DFT results

DFT-r2SCAN run on hcp Pd (P6₃/mmc), (101̄0) surface plane, film thickness 14.1 Å finished: γ_surf = 1.55 J/m²; vs expt.: Pd (fcc, Fm-3m): mean surface energy 2.1 J/m²
PBE+D3 run on monoclinic BaSnS₂ (P2₁/c), (010) surface plane, film thickness 6.0 Å finished: γ_surf = 0.36 J/m²
PBE+D3 run on Hg2STe (R3m), (11-20) surface, 6.5 Å film (remark: doubtful: it includes the strain energy of another functional's geometry) finished: γ_surf = 0.28 J/m²
rigid-ion Morse (force field) run on orthorhombic ordered Mg₀.₈Zn₀.₂O (Immm), (010) surface plane, film thickness 8.4 Å finished: γ_surf = 1.09 J/m²
DFT (LDA) run on monoclinic TiTaGe₂Si₂ (C2), (100) surface plane, film thickness 8.5 Å (remark: doubtful: it includes the strain energy of another functional's geometry) finished: γ_surf = 1.96 J/m²
DFT-r2SCAN run on PNbS4 (I-4), (100) surface, 11.3 Å film (remark: doubtful: the cells may differ in a second way, such as a distortion that only some of them made, so their differences needn't come from the stated change) finished: γ_surf = -0.12 J/m²
DFT-r2SCAN run on orthorhombic ThGe₂ (Cmmm), (100) surface plane, film thickness 4.0 Å finished: γ_surf = 1.11 J/m²
DFT-PBE run on FeCoNi (Imm2), (010) surface, 8.8 Å film (remark: doubtful: it includes the strain energy of another functional's geometry) finished: γ_surf = 2.72 J/m²
DFT-r2SCAN run on orthorhombic WMo₂ (Fmmm), (001) surface plane, film thickness 13.3 Å (remark: doubtful: it includes the strain energy of another functional's geometry) finished: γ_surf = 3.05 J/m²
DFT-r2SCAN run on rhombohedral AuCrS₂ (R3̄m), (112̄0) surface plane, film thickness 7.1 Å (remark: doubtful: it includes the strain energy of another functional's geometry) finished: γ_surf = 0.77 J/m²
PBEsol+D3 run on orthorhombic LiInF₄ (Pbcn), (010) surface plane, film thickness 5.9 Å (remark: doubtful: it includes the strain energy of another functional's geometry) finished: γ_surf = 0.61 J/m²
PET-OMat-S (machine-learned potential) run on ZrCrCN (P3m1), (11-20) surface, 4.5 Å film finished: γ_surf = 1.58 J/m²
PW91 run on tetragonal ZrS (P4/nmm), (001) surface plane, film thickness 21.4 Å (remark: doubtful: it includes the strain energy of another functional's geometry) finished: γ_surf = 0.22 J/m²
DFT-PBE run on fcc Ti, (001) surface plane, film thickness 8.2 Å finished: γ_surf = 1.60 J/m²; vs expt.: Ti (phase not stated): mean surface energy 1.69 J/m² (at melting point)
DFT-PBEsol run on rutile-type IrO₂, (100) surface plane, film thickness 4.5 Å finished: γ_surf = 2.12 J/m²
DFT-PBE run on orthorhombic RuNbO₄ (Cmmm), (010) surface plane, film thickness 9.9 Å (remark: doubtful: it includes the strain energy of another functional's geometry) finished: γ_surf = 0.64 J/m²